DFT results

Formula; Symmetry; Case; Functional; Formation energy [eV]
TaTiHf₂N; #123; neutral missing Hf atom (v_Hf), 40-atom supercell, referenced to the pure elements; PET-OMat-S (machine-learned potential); 3.6